Computed values

Task: estimate the r²SCAN ΔSCF on r²SCAN+rVV10 geometries result for a surface Rh atom (bonded to 9 Rh, and to Cl of the adsorbate; 0.1 Å above the adsorbate-free surface's top heavy atom; one of 2 alike) beside intact adsorbed GaCl3 on bare Rh(111) slab (coverage 1.01 × 10¹⁴ cm⁻²) (remark: its lab check passed, but had no case like this; at best metastable, as a reacted form is lower).
Answer: core-level Rh 3d5/2 binding energy (from the Fermi level, calibrated to one measured line) 307.02 eV, core-level Rh 3d5/2 binding-energy shift (relative to the substrate's own line) -0.20 eV, initial-state part of the Rh 3d5/2 shift (relative to the substrate's own line) -0.30 eV and final-state (screening) part of the Rh 3d5/2 shift (relative to the substrate's own line) 0.10 eV